With B3LYP-D4/C-PCM, we obtain for Si–O bond cleavage in SiF$_3$-OSn(OH)$_3$ (tin silicate cluster model) by HF with H$_3$O⁺ in aqueous solution (explicit solvation by 3 extra waters, 1 molar etchant in preassociated form, associative channel) (remark: this method missed its lab check; the metal has fewer neighbors than in many solids, so may react far more easily than its film; the metal may hold too few waters; forms with a further bridge, which can be much lower, were left out) a Gibbs energy rise at 25 °C (between the two points that set ωB97M-V's barrier) of 25.0 kJ/mol.
With B3LYP-D4/C-PCM, we obtain for the oxidation of the Ge–Si bond in the SiGe cluster model GeH$_3$-SiH$_3$ by ClO⁻ in water (3 additional explicit water molecules, 1 M etchant, single-step oxidation) (remark: this method missed its lab check; only the oxidant's O transfer was searched, and its Cl transfer may be much faster; ωB97M-V's barriers for Ge and SiGe are far above those from measured etch rates) a Gibbs energy rise at 25 °C (between the two points that set ωB97M-V's barrier) of 58.2 kJ/mol.
With B3LYP-D4/C-PCM, we obtain for the splitting of the Ge-Ge bond by HF under aqueous conditions in the Ge(GeH$_3$)(OH)$_2$-GeH$_3$ cluster representing germanium (6 added explicit waters, c(etchant) = 1 mol/L, along the associative path) (remark: this method missed its lab check; ωB97M-V's barriers for Ge and SiGe are far above those from measured etch rates) a Gibbs energy rise at 25 °C (between the two points that set ωB97M-V's barrier) of 135.8 kJ/mol.
Calculations on the aqueous cleavage of the Si-P bond of Si(OH)3-PH2 (a cluster model of phosphorus-doped silicon) by HF (3 added explicit waters, c(etchant) = 1 mol/L, along the associative path) with B3LYP-D4/C-PCM (remark: this method missed its lab check) yield a Gibbs energy rise at 25 °C (between the two points that set ωB97M-V's barrier) of 64.5 kJ/mol.
With B3LYP-D4/C-PCM, we obtain for the aqueous etch step in which water breaks the Ge-O bond of Ge(OH)$_3$-OSiH$_3$ (cluster model for SiGe oxide) (microsolvated by 2 additional waters, in pure water, associative channel) (remark: this method missed its lab check) a Gibbs energy rise at 25 °C (between the two points that set ωB97M-V's barrier) of 59.8 kJ/mol.
Calculations on the aqueous cleavage of the Ta-O bond of TaO(OH)2-OTaO(OH)2 (a cluster model of Ta2O5) by water (no further explicit waters, etchant at 1 mol/L, hydrolysis) with B3LYP-D4/C-PCM (remark: this method missed its lab check; the metal has fewer neighbors than in many solids, so may react far more easily than its film; the metal may hold too few waters; ωB97M-V's barriers on metals are below measured ones; forms with a further bridge, which can be much lower, were left out) yield a Gibbs energy rise at 25 °C (between the two points that set ωB97M-V's barrier) of 38.0 kJ/mol.
With B3LYP-D4/C-PCM, we obtain for the aqueous cleavage of the Si-H bond of Si(OSiH3)2(SiH3)-H (a cluster model of silicon's native oxide) by HF with H3O⁺ (explicit solvation by 3 extra waters, 1 molar etchant in preassociated form, associative channel) (remark: this method missed its lab check) a Gibbs energy rise at 25 °C (between the two points that set ωB97M-V's barrier) of 95.8 kJ/mol.
With B3LYP-D4/C-PCM, we obtain for the aqueous cleavage of the Si-H bond of Si(OH)-H on an edge of a ten-atom cage cut from silicon and capped with H, as on a (100) face (a cluster model of silicon) by HF with H3O⁺ (explicit solvation by 3 extra waters, 1 molar etchant in preassociated form, associative channel) (remark: this method missed its lab check) a Gibbs energy rise at 25 °C (between the two points that set ωB97M-V's barrier) of 92.6 kJ/mol.
Calculations on aqueous W-O scission with OH⁻ as the etching species (WO$_2$(OH)-OWO$_2$OH cluster for WO$_3$) (1 M etchant, +4 explicit H2O, hydrolytic cleavage) with B3LYP-D4/C-PCM (remark: this method missed its lab check; the metal has fewer neighbors than in many solids, so may react far more easily than its film; the metal may hold too few waters; ωB97M-V's barriers on metals are below measured ones; forms with a further bridge, which can be much lower, were left out) yield a Gibbs energy rise at 25 °C (between the two points that set ωB97M-V's barrier) of 53.8 kJ/mol.
Calculations on the aqueous oxidation of the Ge-Ge bond of Ge(OH)F2-GeH3 (a cluster model of germanium) by peracetic acid (3 further explicit waters, etchant at 1 mol/L, multistep oxidation) with B3LYP-D4/C-PCM (remark: this method missed its lab check; B3LYP-D4 and ωB97M-V disagree, so the saddle may be misplaced; ωB97M-V's barriers for Ge and SiGe are far above those from measured etch rates) yield a Gibbs energy rise at 25 °C (between the two points that set ωB97M-V's barrier) of 57.8 kJ/mol.
With B3LYP-D4/C-PCM, we obtain for hydrolysis of the Zr–O bond in the ZrO$_2$ cluster model Zr(OH)$_3$-OZr(OH)$_3$ by H2O in aqueous solution (neat H₂O, hydrolytic route, 3 added explicit H₂O) (remark: this method missed its lab check; the metal has fewer neighbors than in many solids, so may react far more easily than its film; the metal may hold too few waters; ωB97M-V's barriers on metals are below measured ones; forms with a further bridge, which can be much lower, were left out) a Gibbs energy rise at 25 °C (between the two points that set ωB97M-V's barrier) of 49.2 kJ/mol.
Calculations on the wet-etch step in which aqueous H$_2$O$_2$ breaks the In-O bond of the In$_2$O$_3$ cluster model InCl$_2$(H$_2$O)-OIn(OH)$_2$(H$_2$O) while keeping its own O-O bond (plus 3 explicit H2O, etchant conc. 1 M, route beginning with attachment of the incoming group to the metal) with B3LYP-D4/C-PCM (remark: this method missed its lab check; the metal has fewer neighbors than in many solids, so may react far more easily than its film; the metal may hold too few waters; ωB97M-V's barriers on metals are below measured ones; forms with a further bridge, which can be much lower, were left out) yield a Gibbs energy rise at 25 °C (between the two points that set ωB97M-V's barrier) of 31.3 kJ/mol.
Calculations on the cleavage of the Si–N bond of Si(NH$_2$)$_2$-NH in cyclic Si(NH$_2$)$_2$NH(SiH$_2$NH)$_3$, a cluster model for silicon nitride, by aqueous HF$_2$⁻ (3 added explicit waters, c(etchant) = 1 mol/L, along the associative path) with B3LYP-D4/C-PCM (remark: this method missed its lab check; probably overstates the barrier, as another protonated group would leave first; ωB97M-V's Si-N barriers are far below those from measured etch rates) yield a Gibbs energy rise at 25 °C (between the two points that set ωB97M-V's barrier) of 53.5 kJ/mol.
Calculations on the aqueous cleavage of the Sn-O bond of Sn(OH)3-OZn(OH)(H2O)2 (a cluster model of an oxide of In, Ga, Zn or Sn, such as IGZO or ITO) by HF (3 further explicit waters, etchant at 1 mol/L, a path on which the metal first binds the new group) with B3LYP-D4/C-PCM (remark: this method missed its lab check; the metal has fewer neighbors than in many solids, so may react far more easily than its film; the metal may hold too few waters; ωB97M-V's barriers on metals are below measured ones; forms with a further bridge, which can be much lower, were left out) yield a Gibbs energy rise at 25 °C (between the two points that set ωB97M-V's barrier) of 60.1 kJ/mol.
With B3LYP-D4/C-PCM, we obtain for scission of the Zn-O linkage in Zn(OH)(H$_2$O)$_2$-OZn(OH)(H$_2$O)$_2$, a cluster model for an oxide containing In, Ga, Zn or Sn such as IGZO or ITO, by H2C2O4 in water (plus 3 explicit H2O, etchant conc. 1 M, route beginning with attachment of the incoming group to the metal) (remark: this method missed its lab check; the metal has fewer neighbors than in many solids, so may react far more easily than its film; the metal may hold too few waters; ωB97M-V's barriers on metals are below measured ones; forms with a further bridge, which can be much lower, were left out) a Gibbs energy rise at 25 °C (between the two points that set ωB97M-V's barrier) of 26.4 kJ/mol.
With B3LYP-D4/C-PCM, we obtain for the aqueous oxidation of the Si-Ge bond of Si(GeH3)3-GeH3 (a cluster model of SiGe) by H2O2 with HF (3 further explicit waters, etchant at 1 mol/L, its parts already together, one-step oxidation) (remark: this method missed its lab check; ωB97M-V's barriers for Ge and SiGe are far above those from measured etch rates) a Gibbs energy rise at 25 °C (between the two points that set ωB97M-V's barrier) of 132.6 kJ/mol.
Calculations on Si-O bond cleavage in Si(OH)$_3$-OB(OH)$_2$ (a borosilicate glass cluster model) by H$_3$PO$_4$ with H$_3$O⁺ in aqueous solution (explicit solvation by 3 extra waters, 1 molar etchant in preassociated form, associative channel) with B3LYP-D4/C-PCM (remark: this method missed its lab check) yield a Gibbs energy rise at 25 °C (between the two points that set ωB97M-V's barrier) of 57.0 kJ/mol.